Computed values

Task: estimate the r²SCAN result for the (110) surface of RuRhAgAl (space group F-43m) (4.4 Å film).
Answer: density of states within about 0.2 eV of the Fermi energy 1.673 states/eV per atom

Task: estimate the PET-MAD-S 1.6+D3(BJ) (machine-learned potential) result for the (112̄0) GaAl₃P₃As surface (space group R3m, #160) (slab thickness = 7.8 Å).
Answer: surface energy per unit area 1.07 J/m^2